Computed values

Compound, Symmetry, System, Functional, Remark, Result
Cs3SeO4H, P-43m, -, DFT (PBEsol), -, lowest optical phonon at the zone centre (negative if imaginary) 24.03 cm⁻¹; mean electronic relative permittivity 2.808; long-wavelength refractive index (mean over directions) 1.676; birefringence (extraordinary less ordinary index) 0.000
tetragonal AgCuZnSiSe4, "I-4, No. 82", "(100) biaxial strain, ε = +0.5%", r2SCAN meta-GGA, -, "energy relative to the unstrained cell 0.251 meV/atom; mean in-plane stress, positive in tension 0.349 GPa"
tetragonal Ir5Rh3, "P4/mmm, No. 123", -, HSE06 hybrid DFT, -, computed band gap 0.00 eV
monoclinic BaAu2SiSe2Te2, "C2, No. 5", in the BaAg2SiSe2Te2 lattice, r2SCAN meta-GGA, -, lowest optical phonon at the zone centre (negative if imaginary) 21.85 cm⁻¹
trigonal TaVCN, "P-3m1, No. 164", -, r2SCAN meta-GGA, doubtful, resistivity from phonons at 300 K (in the basal plane) 65.86 μΩ cm; resistivity from phonons at 300 K (along c) 139.7 μΩ cm; electron-phonon coupling constant λ 0.904; electrons' mean free path at 300 K 1.500 nm
orthorhombic CaSn2, "Cmcm, No. 63", -, MS0, -, computed band gap 0.00 eV
monoclinic HfFe5, "P2/m, No. 10", -, HSE06 hybrid DFT, -, volume 14.2 Å³ per atom
monoclinic GaAlS2Se, "Cm, No. 8", uniaxial strain ε = +2.4% along [010], PET-OMAD-S (machine-learned potential), -, "energy relative to the unstrained cell 3.490 meV/atom; uniaxial stress, positive in tension 2.032 GPa"
rhombohedral MgCrH6, "R-3, No. 148", -, HSE06 hybrid DFT, -, density of states within about 0.2 eV of the Fermi level 0.059 states/eV per atom; spin polarisation near the Fermi level 2.07 %; largest spin moment on one atom 2.913 μB
trigonal NaSrScF6, "P312, No. 149", -, optB88-vdW, -, computed band gap 6.99 eV
CaCuO2, P4/mmm, "+3% biaxial strain in the (100) plane, other dimensions held", PET-OMAD-S (machine-learned potential), -, lowest optical phonon at the zone centre (negative if imaginary) 90.10 cm⁻¹
tetragonal IrB (iridium monoboride), "P4/nmm, No. 129", -, optB88-vdW, -, volume 10.9 Å³ per atom
trigonal Cd2Zn2S3Se, "P3m1, No. 156", -, DFT-LDA, -, electron effective mass 0.12 electron masses
NaLi3TiS4, P-43m, -, r2SCAN meta-GGA, -, lowest optical phonon at the zone centre (negative if imaginary) 109.8 cm⁻¹; mean electronic relative permittivity 3.399; long-wavelength refractive index (mean over directions) 1.843; birefringence (extraordinary less ordinary index) 0.000
tetragonal Ag2GaScS4, "I-4, No. 82", -, DFT (PBEsol), -, volume 22.1 Å³ per atom
tetragonal Hf2Ge, "I4/mcm, No. 140", -, rev-vdW-DF2, -, volume 19.0 Å³ per atom